Computed values

compound; symmetry; system; method; remark; result
Li3AgZn2Ge2O8; P-4, #81; -; r²SCAN; -; total magnetic moment per atom 0.00 μ_B/atom
Mg2Cr3N5; Cmc2_1, #36; -; r²SCAN; -; compression modulus 163 GPa
LiMgZn2GaO5; P2_1, #4; -; HSE06; -; theoretical lowest direct bandgap 3.94 eV
Zr32N43; P-1, #2; -; r²SCAN; the magnetic order is undecided; "maximum local magnetic moment 0.61 μB; magnetization 0.01 T; ferromagnetic stabilization energy relative to the lowest competing magnetic order 0.0 meV per magnetic atom"
Li4MgO3; R-3m, #166; -; r²SCAN; -; volume 8.2 Å^3/atom
BiSb(PO4)2; Pm, #6; -; r2SCAN+rVV10; -; "crystallographic density Dx 5.43 g/cm3; cohesive energy 5.03 eV/atom"
BiPd3Te3; P3m1, #156; -; r2SCAN+rVV10; -; "crystallographic density Dx 9.35 g/cm3; ΔE vs. competing phases 32 meV atom⁻¹; cohesive energy 3.65 eV/atom; total density of states (TDOS) at EF 0.40 per eV per atom"
Cu8Sn; I4/mmm; -; r²SCAN; -; compression modulus 145 GPa
Ti2CdN; P63/mmc; -; r²SCAN; -; "shear elastic modulus 92 GPa; modulus of elasticity 227 GPa"
Ca4Bi6O13; Amm2, #38; -; r²SCAN; -; total magnetic moment per atom 0.00 μ_B/atom
Sc4TaC4Br; R-3m, #166; -; r²SCAN; -; "Wulff area fraction of the main facet family 59 %; equilibrium crystal shape (ECS) elongation 1; sphericity of the Wulff shape 0.66; energy of formation for a particle 5 nanometres in size -0.821 eV/atom"
τ1-Fe3Al3Si2; -; -; r²SCAN; -; compression modulus 150 GPa
Sr4SnSe2S3(0001) slab; R-3m, #166; -; r²SCAN; -; specific surface energy 0.22 J/m2
Ni4Al2Ti9O25; P2_1/m, #11; -; r2SCAN+U; -; volume 11.1 Å^3/atom
C; Immm, #71; -; HSE06+D3; -; total magnetic moment per atom 0.00 μ_B/atom
PrLuO3 perovskite; -; -; r2SCAN+rVV10; -; "crystallographic density Dx 8.41 g/cm3; ΔE vs. competing phases -11 meV atom⁻¹"
Se6S; C2; -; r²SCAN; -; "crystallographic density Dx 4.14 g/cm3; ΔE vs. competing phases 9 meV atom⁻¹; cohesive energy 2.58 eV/atom"
BaTaO3(100) slab; Pm-3m, #221; -; r²SCAN; on (100), next to Ba; "DFT-r2SCAN reaction barrier for H2 dissociation from the adsorbed molecular precursor 0.02 eV; transition-state (TS) energy for H2 splitting at the r2SCAN level -0.21 eV"
NaTiO(OH)3; R-3, #148; -; HSE06; -; total magnetic moment per atom 0.00 μ_B/atom
Sc2Hf2C3N; R-3m, #166; -; r²SCAN; -; "crystallographic density Dx 8.38 g/cm3; ΔE vs. competing phases 66 meV atom⁻¹; cohesive energy 7.22 eV/atom; total density of states (TDOS) at EF 0.29 per eV per atom"
La4Ga6O15; Ima2, #46; vacancy on the O sublattice; the study of a defect in HSE06 (with r2SCAN's lattice and size correction); -; "depth of the deepest anion vacancy level from the nearest band edge (HSE06) 0.93 eV; HSE06 donor ionization energy 0.93 eV"
AgS; Pbca, #61; -; r2SCAN+rVV10; -; volume 19.7 Å^3/atom
MnAlReO7; P-3, #147; -; r2SCAN+U+rVV10; -; "theoretical lowest direct bandgap 2.51 eV; theoretical Eg (with SOC) 2.49 eV"
MnFe3N4(110) slab; P-43m, #215; slab: large; r²SCAN; -; "r2SCAN-calculated adsorption energy E_ads for COOH -2.62 eV; r2SCAN-calculated adsorption energy E_ads for HCOO -2.54 eV; ΔEad(COOH) − ΔEad(HCOO) from DFT with r²SCAN -0.08 eV"
Mn4CoGeB2; I4/mcm, #140; -; revTPSS; -; volume 10.2 Å^3/atom
Nb7C6Sb2; P-3m1, #164; -; r²SCAN; -; volume 14.2 Å^3/atom
CoIr; R-3m, #166; -; r²SCAN; -; ΔEf 0.07 eV/atom
Pb2Sc5Hf2N6; P63/mmc; -; r2SCAN+rVV10; -; volume 14.3 Å^3/atom
CaHgO2; P6_3/mmc, #194; -; HSE06; -; theoretical lowest direct bandgap 3.96 eV
Ta4Ir5Ga; C2/m, #12; -; LDA; -; "crystallographic density Dx 19.36 g/cm3; ΔE vs. competing phases 63 meV atom⁻¹; total density of states (TDOS) at EF 0.57 per eV per atom"
CuAl2VN4(101) slab; I-42m, #121; -; r²SCAN; -; specific surface energy 1.94 J/m2
InSb2Se6(20-21) slab; P-31m, #162; -; r2SCAN+rVV10; -; specific surface energy 0.27 J/m2